Calculated properties

## LiTlAgCl₃ (space group P2₁/m)
r2SCAN+rVV10 shifted to the HSE06 gap results
static refractive index n(0): 1.97
ε_∞: 3.88
refractive index at 589 nm: 2.03
static electronic birefringence: 0.049
birefringence value (Δn) at λ = 589 nm: 0.055
Abbe number: 24

## Na₃PbF₇ (space group Cm)
r2SCAN shifted to the HSE06 gap results
static refractive index n(0): 1.46
ε_∞: 2.12
refractive index at 589 nm: 1.47
static electronic birefringence: 0.016
birefringence value (Δn) at λ = 589 nm: 0.018
Abbe number: 43

## Ba₂Cu₅F₁₄ (space group C2/c)
r2SCAN shifted to the HSE06 gap results
static refractive index n(0): 1.56
ε_∞: 2.43
refractive index at 589 nm: 1.58
static electronic birefringence: 0.050
birefringence value (Δn) at λ = 589 nm: 0.056
Abbe number: 49

## Hg₃CdCl₈ (space group R3̄m)
r2SCAN+rVV10 shifted to the HSE06 gap results
static refractive index n(0): 1.98
ε_∞: 3.93
refractive index at 589 nm: 2.04
static electronic birefringence: 0.055
birefringence value (Δn) at λ = 589 nm: 0.057
Abbe number: 24

## Zn2VO(PO4)2 (space group I4cm)
r2SCAN+U shifted to the HSE06 gap results
static refractive index n(0): 1.67
ε_∞: 2.80
refractive index at 589 nm: 1.69
static electronic birefringence: 0.087
birefringence value (Δn) at λ = 589 nm: 0.092
Abbe number: 54

## Cs₂NaMoF₆ (space group Fm3̄m)
r2SCAN+U shifted to the HSE06 gap results
static refractive index n(0): 1.59
ε_∞: 2.51
refractive index at 589 nm: 1.60
Abbe number: 65
direct absorption edge (α = 1 μm⁻¹): 7.79 eV
calculated optical absorption onset relative to E_g: 3.29 eV

## Na₅PS₄Cl₂ (space group Amm2)
r2SCAN shifted to the HSE06 gap results
static refractive index n(0): 1.80
ε_∞: 3.23
refractive index at 589 nm: 1.84
static electronic birefringence: 0.023
birefringence value (Δn) at λ = 589 nm: 0.027
Abbe number: 26

## TiAt₂Br (space group Amm2)
r2SCAN+rVV10 shifted to the HSE06 gap results
static refractive index n(0): 2.56
ε_∞: 6.54
refractive index at 589 nm: 2.94
static electronic birefringence: 0.492
birefringence value (Δn) at λ = 589 nm: 0.844
direct absorption edge (α = 1 μm⁻¹): 1.61 eV

## RbBiCoF₆ (space group P3)
r2SCAN+U shifted to the HSE06 gap results
static refractive index n(0): 1.57
ε_∞: 2.46
refractive index at 589 nm: 1.59
static electronic birefringence: 0.052
birefringence value (Δn) at λ = 589 nm: 0.056
Abbe number: 46

## MgAl₂GeN₄ (space group I4̄2m)
r2SCAN shifted to the HSE06 gap results
static refractive index n(0): 2.06
ε_∞: 4.25
refractive index at 589 nm: 2.10
static electronic birefringence: 0.033
birefringence value (Δn) at λ = 589 nm: 0.036
Abbe number: 35

## Ag₃SbSe₃ (space group P2₁/c)
r2SCAN shifted to the HSE06 gap results
static refractive index n(0): 3.08
ε_∞: 9.47
refractive index at 589 nm: 3.91
static electronic birefringence: 0.097
birefringence value (Δn) at λ = 589 nm: 0.281
direct absorption edge (α = 1 μm⁻¹): 2.04 eV

## RbGeI₂Br (space group Cm)
r2SCAN+rVV10 shifted to the HSE06 gap results
static refractive index n(0): 2.62
ε_∞: 6.88
refractive index at 589 nm: 3.12
static electronic birefringence: 0.554
birefringence value (Δn) at λ = 589 nm: 0.985
direct absorption edge (α = 1 μm⁻¹): 1.05 eV

## Ba₃BiN₂ (space group Cmcm)
r2SCAN+rVV10 shifted to the HSE06 gap results
static refractive index n(0): 3.02
ε_∞: 9.14
refractive index at 589 nm: 3.76
static electronic birefringence: 0.224
birefringence value (Δn) at λ = 589 nm: 0.624
direct absorption edge (α = 1 μm⁻¹): 1.37 eV

## PbLaInCl₆ (space group P3̄1c)
r2SCAN shifted to the HSE06 gap with spin–orbit coupling results
static refractive index n(0): 1.88
ε_∞: 3.55
refractive index at 589 nm: 1.95
static electronic birefringence: 0.056
birefringence value (Δn) at λ = 589 nm: 0.060
Abbe number: 20

## Li₄PtTiO₆ (space group C2)
r2SCAN shifted to the HSE06 gap results
static refractive index n(0): 2.17
ε_∞: 4.71
refractive index at 589 nm: 2.24
static electronic birefringence: 0.150
birefringence value (Δn) at λ = 589 nm: 0.175
Abbe number: 22

## CsNaV2Cl8 (space group R-3)
r2SCAN+U+rVV10 shifted to the HSE06 gap results
static refractive index n(0): 1.72
ε_∞: 2.96
refractive index at 589 nm: 1.76
static electronic birefringence: 0.009
birefringence value (Δn) at λ = 589 nm: 0.010
Abbe number: 26

## Cs₂RbYBr₆ (space group P2₁/c)
r2SCAN+rVV10 shifted to the HSE06 gap results
static refractive index n(0): 1.69
ε_∞: 2.87
refractive index at 589 nm: 1.72
static electronic birefringence: 0.008
birefringence value (Δn) at λ = 589 nm: 0.008
Abbe number: 34

## C4H6N6O5 (space group P21)
r2SCAN+rVV10 shifted to the HSE06 gap results
static refractive index n(0): 1.76
ε_∞: 3.09
refractive index at 589 nm: 1.82
static electronic birefringence: 0.211
birefringence value (Δn) at λ = 589 nm: 0.290
Abbe number: 13

## Ce2Te7O17Br2 (space group P2/c)
r2SCAN shifted to the HSE06 gap results
static refractive index n(0): 2.14
ε_∞: 4.59
refractive index at 589 nm: 2.28
static electronic birefringence: 0.052
birefringence value (Δn) at λ = 589 nm: 0.069
direct absorption edge (α = 1 μm⁻¹): 2.52 eV

## LiCoS2 (space group P-3m1)
r2SCAN shifted to the HSE06 gap results
static refractive index n(0): 3.05
ε_∞: 9.33
refractive index at 589 nm: 3.61
static electronic birefringence: 0.433
birefringence value (Δn) at λ = 589 nm: 0.572
direct absorption edge (α = 1 μm⁻¹): 2.52 eV

## NaScGe₂Cl₈ (space group P1̄)
r2SCAN+rVV10 shifted to the HSE06 gap results
static refractive index n(0): 1.93
ε_∞: 3.74
refractive index at 589 nm: 2.00
static electronic birefringence: 0.096
birefringence value (Δn) at λ = 589 nm: 0.119
Abbe number: 20

## LaAcInN₃ (space group P2₁/m)
r2SCAN shifted to the HSE06 gap results
static refractive index n(0): 2.75
ε_∞: 7.58
refractive index at 589 nm: 3.05
static electronic birefringence: 0.119
birefringence value (Δn) at λ = 589 nm: 0.172
direct absorption edge (α = 1 μm⁻¹): 1.95 eV

## C₁₅H₈O₇S (space group P1̄)
r2SCAN+rVV10 shifted to the HSE06 gap results
static refractive index n(0): 1.97
ε_∞: 3.88
refractive index at 589 nm: 2.29
static electronic birefringence: 0.636
birefringence value (Δn) at λ = 589 nm: 1.216
direct absorption edge (α = 1 μm⁻¹): 2.27 eV

## Ba3PbHf2O9 (space group P-3m1)
r2SCAN shifted to the HSE06 gap results
static refractive index n(0): 2.05
ε_∞: 4.18
refractive index at 589 nm: 2.09
static electronic birefringence: 0.001
birefringence value (Δn) at λ = 589 nm: 0.002
Abbe number: 33